DFT results

crystal & symmetry & system & theory & remark & result & experiment \\
\hline
Ga$_{5}$AlN$_{4}$P$_{2}$ & Cm, #8 & carbon substituting for nitrogen (site 1 of 4), with 12.5% carbon & PBE & - & lattice parameter a 12.87 angstrom; unit cell dimension b 3.331 angstrom; cell parameter along the c axis 8.279 angstrom; mean dopant-site bond length (CN = 4) 2.012 angstrom; relative change in mean atomic volume 0.020 % & - \\
Cs$_{2}$Li$_{2}$BrCl$_{3}$ & P$\bar{4}$m2, #115 & - & PET-OMat-S (machine-learned potential) & doubtful: the cell and its end members may not have kept one structure & formation energy referenced to the P4/nmm phases of CsLiBr$_{2}$ and CsLiCl$_{2}$ 8.032 meV/atom & - \\
In$_{3}$Cu$_{5}$O$_{4}$ & P2, #3 & (100) facet, 4.5 Å thick & r2SCAN & - & calculated minimum direct band gap 0.523 eV & - \\
Mg$_{3}$ZnO$_{4}$ & Pm$\bar{3}$m, #221 & - & r2SCAN & - & volume 9 Å3/atom & - \\
ScGaAl$_{2}$O$_{6}$ & R3, #146 & neutral missing aluminum atom (site 1 of 2), relative to the pure elements, supercell of 40 atoms & r2SCAN & - & formation enthalpy 12.9 eV & - \\
ScInN$_{2}$ & R$\bar{3}$m, #166 & - & PBE & - & reciprocal of the direction-averaged inverse hole effective mass 0.426 m0; shear modulus (VRH average) 100.5 GPa; Hill-averaged Young's modulus 253.8 GPa; elastic constant C$_{11}$ 356.8 GPa; elastic constant C$_{12}$ 103.3 GPa & - \\
TaP & Fm$\bar{3}$m, #225 & - & r2SCAN & - & density of states within about 0.4 eV of the Fermi energy 0.601 states/eV per atom & - \\
Mo$_{4}$W$_{2}$CoIr & Pm, #6 & - & PBE & - & density of states within about 0.4 eV of the Fermi energy 1.135 states/eV per atom; DOS spin polarization near E$_{F}$ -7.10 %; maximum site-projected spin moment 1.086 μ_B; formation energy referenced to the Pm$\bar{3}$ phases of Mo$_{6}$CoIr and W$_{6}$CoIr -3.978 meV/atom & - \\
Sn$_{4}$Re$_{4}$AsS$_{15}$ & P3m1, #156 & - & rev-vdW-DF2 & - & density of states within about 0.4 eV of the Fermi energy 0.325 states/eV per atom & - \\
NaCl-type MgSe & - & - & WC & - & calculated bandgap energy 1.8 eV & MgSe (zinc blende, F-43m): band gap 4.05 eV (300 K) \\
Sc$_{3}$In$_{2}$GaN$_{6}$ & R3, #146 & - & MACE-MPA-0 (machine-learned potential) & - & formation energy from the elements -0.9 eV atom⁻¹ & - \\
ZnNi$_{2}$O$_{4}$ spinel & - & - & PBE & - & calculated bandgap energy 0.0 eV & - \\
MoCoSi & Pnma, #62 & (100) facet, 6.0 Å thick & PBE & - & surface formation energy 3.0 J/m2 & - \\
Ti$_{2}$CuAl & Pmmm, #47 & - & LDA & doubtful: it includes the strain energy of another functional's geometry & formation energy from the elements -0.2 eV atom⁻¹ & - \\
In$_{4}$AlGaAs$_{6}$ & Cm, #8 & - & PBEsol & - & formation energy from the elements -0.3 eV atom⁻¹ & - \\
Cu3Al4 & C2/m & (100) surface, 13.0 Å film & r2SCAN & - & density of states within about 0.2 eV of the Fermi energy 0.324 states/eV per atom & - \\
Sn$_{2}$ZrPtS$_{4}$Se$_{4}$ & - & neutral tin on the selenium site (next to 1 Pt and 2 Sn) in a sheet, supercell size: 36 atoms & PBE & doubtful & IP 5.9 eV & - \\
MnNbAs$_{2}$ & P$\bar{3}$m1, #164 & - & PBEsol & - & lattice parameter a 3.421 angstrom; cell parameter along the c axis 6.262 angstrom; D$_{calc}$ 7.788 g/cc; mean NN distance 2.475 angstrom; shortest nearest-neighbor distance 2.427 angstrom & - \\
orthorhombic AlAs$_3$BIn & Imm2 & (1 0 0) face, slab thickness = 9.6 Å & PBEsol & - & surface formation energy 0.6 J/m2 & - \\
ScGa3C3 & P-6m2 & - & r2SCAN+D3(BJ) & - & density of states within about 0.2 eV of the Fermi energy 0.544 states/eV per atom & - \\
PbZnSe$_{2}$ & R3m, #160 & isolated sheet, 2 monolayers & PBE+D3(BJ) & - & cleaving energy 0.3 J/m2 & - \\
ScNbB$_{2}$ & Pmc2$_{1}$, #26 & neutral missing scandium atom, supercell size: 32 atoms & LDA & - & density of states within about 0.4 eV of the Fermi energy 0.557 states/eV per atom & - \\
In & Im-3m & (110) surface, 16.2 Å film & PBE & - & work function 3.9 eV & In (I4/mmm): work function 4.09 eV (polycrystal, photoelectric effect) \\
AlTaCSi & R3m, #160 & neutral missing silicon atom, relative to the pure elements, supercell of 28 atoms & PBEsol & - & formation enthalpy 1.9 eV & - \\